First-principles data

crystal  space group  system  experiment  functional  remark  result
GeSiO₄  P2₁  biaxial ε∥ = -1.5%, (001) plane  -  DFT (PBE)  -  calculated band gap 4.04 eV
Cu₂ScGaO₄  P3̄1m  -  -  MACE-MPA-0 (machine-learned potential)  -  formation energy from the elements -1.96 eV atom⁻¹
TeSe₃  P4/mmm  -0.8% [001] uniaxial strain  -  DFT (r2SCAN)  -  average strain perpendicular to the loading direction 0.134 %
Cs₃BiSbBr₉  P3m1  -  -  DFT (PBEsol)  -  length of lattice vector a 7.887 Å; unit cell dimension c 9.721 Å; calculated density 4.594 g cm⁻³; average distance from each atom to its closest neighbor 3.004 Å; shortest Sb–neighbor distance in the first coordination shell 2.654 Å; longest Sb–neighbour distance in the first coordination sphere 2.922 Å
Mo₄Se₃S₅  Cm  biaxial ε∥ = -3.6%, (100) plane  -  PBE+D3(BJ)  doubtful  electron effective mass m* 0.44 m₀
SrTiO₃  P4mm  -  SrTiO3 (perovskite): band gap = 3.2 eV (n-type anode, band-gap light photon energy)  GW (G₀W₀@PBE)  -  calculated band gap 3.39 eV
Cs₅Fe₂MnO₆  I4̄2d  -  -  PBE+U  -  net magnetization 0.86 μ_B/atom
Sr2HfSnO6  P4/mmm  -  -  DFT (PBE)  -  formation energy from the elements -2.75 eV atom⁻¹
InGaAsSb  R3m  -  -  DFT (PBEsol)  -  electronic DOS g(EF) 0.099 states/eV per atom
GaAlSb₂  R3m  biaxial ε∥ = +1%, (0001) plane  -  DFT (PBEsol)  -  atomic volume 29.4 A^3/atom
tetragonal PbTiO₃  -  -  -  PW91  -  calculated band gap 1.83 eV
InGaSb2  P3m1  -1% biaxial strain in the (0001) plane  -  DFT (PBE)  -  frequency of the lowest Γ-point optical mode (negative values denote imaginary frequencies) 31.03 cm^-1
TaVRe  Imma  -  -  PET-OMAD-S (machine-learned potential)  without LO-TO splitting  top zone-centre optical mode 394 cm^-1
SnSi₃O₈  Cmmm  chemically ordered, Cmm2  -  DFT (PBEsol)  -  length of lattice vector a 6.222 Å; lattice constant b 6.040 Å; unit cell dimension c 5.673 Å; calculated density 5.156 g cm⁻³; average distance from each atom to its closest neighbor 1.809 Å
HfZrTaO₆  P3m1  -  -  MACE-MPA-0 (machine-learned potential)  -  bulk modulus K 266 GPa
NiPt3GeSi3  Pm  -2.4% biaxial strain in the (010) plane  -  PET-OMat-S (machine-learned potential)  -  atomic volume 14.7 A^3/atom
NaLiNb2O6  R3  -  -  DFT (PBE)  -  length of lattice vector a 5.323 Å; unit cell dimension c 15.10 Å; calculated density 4.190 g cm⁻³; average distance from each atom to its closest neighbor 1.972 Å; shortest Li–neighbor distance in the first coordination shell 2.218 Å; longest Li–neighbour distance in the first coordination sphere 2.351 Å
BaSr₂Nb₃O₉  P4/mmm  -  -  rev-vdW-DF2  doubtful  DOS within ~0.4 eV of EF 0.245 states/eV per atom
C14 ZrMn₂  -  without spin polarization  -  DFT (PBEsol)  -  atomic volume 13.7 A^3/atom
GeGa4Te7  P-3m1  -  -  rev-vdW-DF2  -  DOS within ~0.4 eV of EF 0.446 states/eV per atom
Ni3Fe  R-3m  -0.5% biaxial strain in the (11-20) plane  -  DFT (PBEsol)  -  unit cell dimension c 24.06 Å; calculated density 9.175 g cm⁻³; average distance from each atom to its closest neighbor 2.452 Å; shortest Fe–neighbor distance in the first coordination shell 2.451 Å; longest Fe–neighbour distance in the first coordination sphere 2.469 Å; lattice strain Δd/d0 of the (112̄0) planes 0.370 %
BiSbSe₃  -  2D form  -  optB86b-vdW  -  conduction band minimum below the vacuum level 5.25 eV
Li₃Au  Fm3̄m  -  -  revPBE  -  calculated band gap 0.00 eV
CuAlTe₂  I4̄2d  -  -  DFT (PBE)  -  frequency of the lowest Γ-point optical mode (negative values denote imaginary frequencies) 57.35 cm^-1